Calculated properties

Crystal & System & Method & Mean bond length from Hf to the ligand's O [Å] & Mean bond length from Hf to hydroxide [Å] & Mean bond length from Hf to water [Å] & Number of hydrogen bonds donated to the outer waters & Number of hydrogen bonds accepted from the outer waters \\
\hline
[Hf(H₃SiO₄)(OH)₄(H₂O)]⁻(aq) & octahedral, singlet, ligand bound by 1 O, protonated at O ×3; ligand, in any protonation state: silicate & B3LYP-D4/C-PCM with 12 explicit outer waters & 2.096 & 2.098 & 2.239 & 7 & 9 \\